O vacancy with added 2 F near the interface of SiO2 on Si0.75Ge0.25(001) strained to Si, in the amorphous SiO₂, 0.4 Å away from interface 1
functional: HISS
remark: one site in one model; one charge is only metastable; the same calculation in HSE06 missed its lab check
transition level above valence band of Si0.75Ge0.25 (+2/0): -0.62 eV

Pt on Si's site near the interface of pseudomorphic Si0.75Ge0.25 on Si(001), d = 1.9 Å into Si from interface 1, 4 bonded Si neighbours
functional: HISS
remark: one site in one model; one charge is only metastable
transition level above valence band of Si0.75Ge0.25 (+2/+1): -0.19 eV
transition level above valence band of Si0.75Ge0.25 (-1/-2): 1.20 eV

P substituting for Si, plus added H, near the interface of the HfO₂/SiO₂ stack on Si₀.₇₅Ge₀.₂₅(001) strained to Si, distance into Si₀.₇₅Ge₀.₂₅ from interface 1: 7.3 Å (upper (001) face of Si₀.₇₅Ge₀.₂₅, SiO₂ overlayer)
functional: HSE
remark: one site in one model; one charge is only metastable; the passivant doesn't stay bonded at the defect; its depth differs with its charge; this method missed its lab check
transition level above valence band of Si0.75Ge0.25 (+1/0): -0.09 eV